Computed values

tetragonal NdCuOTe [P4/nmm], (102)-oriented surface by r²SCAN+rVV10 (remark: 4f levels left out) -> E_vac − E_VBM 3.76 eV
cubic AlZr4Se8 [F-43m], gap: HSE06, wavelength: 248, period: 100, width: 30, height: 150 by an index that was given by hand (remark: with an index that was given by hand) -> wire-grid polarizer extinction ratio at 248 nm 32.2 dB, 248 nm transmittance as a wire-grid polarizer 45 %, 248 nm refractive index (RI) of the film 2.24, k (film, λ = 248 nm) 2.24
Ag2ZnSiO4 [Pc] by r²SCANh (remark: without LO-TO splitting) -> highest-frequency Γ mode without LO–TO splitting 944 cm-1
hexagonal Na3Sb [P6_3/mmc] by phonons at Γ and the response to a field (r²SCAN+rVV10) -> static relative permittivity supplied to AMSET 12.3, effective polar-optical-phonon (POP) energy 19 meV
Zr2GeAs3 [P-4m2] by vdW-DF-cx -> average volume per atom 18.6 Å³ per atom
alpha-quartz BeF2 [P3121] by rev-vdW-DF2 -> theoretical band gap E_g 8.35 eV
MgGeAs2 [I-42d] by a model fitted to full electron-phonon transport (PBEsol, on bands fitted to HSE06's, with spin-orbit coupling) -> maximum p-type power factor (direction-averaged, from a model fitted to full matrix elements) 13 μW/(cm K²)
orthorhombic Sc3Ni2Zn9 [Immm] by r2SCAN -> electrical resistivity due to phonon scattering at 300 K in the direction of highest conductivity (r²SCAN plus any spin-orbit coupling correction) 30.73 μΩ cm